DFT results

We ran optPBE-vdW on the Bi$_{\mathrm{Nb}}$ defect in tetragonal niobium oxide Nb$_{4}$O$_{5}$ (P4$_{2}$/nmc, No. 137) (site fraction 1/16) (remark: doubtful: it includes the strain energy of another functional's geometry) and found that its substitutional energy is 4.60 eV.
When the Cu$_{\mathrm{Zn}}$ defect in hexagonal intermetallic Hf$_{3}$Pd$_{3}$Zn$_{2}$ (P6$_{3}$/mcm, No. 193) (site fraction 1/8) is calculated with r²SCAN, the substitutional energy is 0.54 eV.
We ran r2SCAN+rVV10 on In substituting for Sn in Cu2ZnSnSSe3 (P1) (1 in 4) and found that its substitutional energy is -0.51 eV.
We ran LDA on Al substituting for Si (site 3 of 4) in SnSi7Ge8 (P-4m2) (1 in 14) (remark: doubtful: it includes the strain energy of another functional's geometry) and found that its substitutional energy is 0.21 eV.
When the Te$_{\mathrm{Cl}}$ defect (site 2 of 3) in monoclinic sodium silver chloride Na$_{4}$AgCl$_{5}$ (C2/m, No. 12) (site fraction 1/15) is calculated with LAK (remark: doubtful: it includes the strain energy of another functional's geometry), the substitutional energy is 4.15 eV.
We ran HSE06 on the Ta$_{\mathrm{Nb}}$ defect in a sheet of hafnium niobium selenide HfNb$_{2}$Se$_{6}$ (site fraction 1/6) (remark: doubtful: it includes the strain energy of another functional's geometry) and found that its substitutional energy is -0.73 eV.
We ran WC on the Fe$_{\mathrm{Pt}}$ defect in orthorhombic PtSi (Pnma, No. 62) (site fraction 1/16) (remark: doubtful: it includes the strain energy of another functional's geometry) and found that its substitutional energy is 0.23 eV.
When the Na$_{\mathrm{Ca}}$ defect in trigonal strontium calcium silicide SrCaSi$_{4}$ (P-3m1, No. 164) (site fraction 1/4) is calculated with HSE06 (remark: doubtful: it includes the strain energy of another functional's geometry), the substitutional energy is 1.25 eV.
When I substituting for Te (5-fold site) in Na2PtTe2 (Cmc21) (1 in 12) is calculated with r²SCAN, the substitutional energy is 0.66 eV.
When the Na$_{\mathrm{Au}}$ defect in A15 Ta$_{3}$Au (site fraction 1/8) is calculated with LDA (remark: doubtful: it includes the strain energy of another functional's geometry), the substitutional energy is 3.82 eV.
We ran r²SCAN on the Be$_{\mathrm{Si}}$ defect in hexagonal hafnium silicide Hf$_{5}$Si$_{3}$ (P6$_{3}$/mcm, No. 193) (site fraction 1/12) and found that its substitutional energy is 1.78 eV.
We ran MACE-MPA-0 (machine-learned potential) on the S$_{\mathrm{O}}$ defect (site 1 of 4) in monoclinic Sr$_{2}$GeO$_{4}$ (P2$_{1}$/c, No. 14) (site fraction 1/16) and found that its substitutional energy is 2.78 eV.
When the Li$_{\mathrm{Si}}$ defect in hexagonal SiO$_{2}$ (P6$_{3}$22, No. 182) (site fraction 1/12) is calculated with HSE06, the substitutional energy is 11.31 eV.
We ran PBEsol on the Sn$_{\mathrm{In}}$ defect in tetragonal intermetallic ZrIr$_{2}$In (I4/mmm, No. 139) (site fraction 1/8) and found that its substitutional energy is -0.19 eV.
We ran r²SCAN on the Mn$_{\mathrm{Ta}}$ defect in L12 TaCo$_{3}$ (site fraction 1/8) and found that its substitutional energy is 0.35 eV.
We ran PET-MAD-S 1.6 (machine-learned potential) on In substituting for Ga (next to 2 As and 2 P) in Ga5P2As2Sb (C2) (1 in 15) and found that its substitutional energy is 0.22 eV.
When the Pd$_{\mathrm{Ir}}$ defect (4-fold site) in tetragonal magnesium manganese iridium boride Mg$_{2}$MnIr$_{5}$B$_{2}$ (P4/mbm, No. 127) (site fraction 1/20) is calculated with PBEsol (remark: not the ground state), the substitutional energy is 0.30 eV.
When the Ga$_{\mathrm{B}}$ defect in CrB-type NbB (Cmcm, No. 63) (site fraction 1/14) is calculated with PBEsol (remark: doubtful: two programs disagree under PBEsol), the substitutional energy is 2.43 eV.
We ran rev-vdW-DF2 on the Al$_{\mathrm{Sn}}$ defect (site 6 of 8) in trigonal intermetallic Au$_{5}$Cu$_{3}$Sn$_{8}$ (P3m1, No. 156) (site fraction 1/24) (remark: doubtful: it includes the strain energy of another functional's geometry) and found that its substitutional energy is -0.14 eV.
When the Ge$_{\mathrm{Al}}$ defect (site 2 of 2) in monoclinic ScAl$_{2}$B$_{3}$N$_{6}$ (Cm, No. 8) (site fraction 1/6) is calculated with GAM (remark: doubtful: it includes the strain energy of another functional's geometry), the substitutional energy is 3.04 eV.
When the Ir$_{\mathrm{Co}}$ defect (next to 10 Co and 2 W) in tetragonal intermetallic WCo$_{8}$ (I4/mmm, No. 139) (site fraction 1/24) is calculated with PBEsol, the substitutional energy is -0.03 eV.
We ran PBEsol on Y substituting for Hf (10-fold site) in Hf2PtGa2 (C2/m) (1 in 12) and found that its substitutional energy is -0.12 eV.
We ran HSE06 on Ga substituting for Sb in Hf2GeSb (R3m) (1 in 13) and found that its substitutional energy is 1.77 eV.
We ran r²SCAN on the Al$_{\mathrm{Zn}}$ defect (site 5 of 5) in trigonal Mg$_{3}$Zn$_{5}$S$_{7}$Se (P3m1, No. 156) (site fraction 1/15) and found that its substitutional energy is 1.29 eV.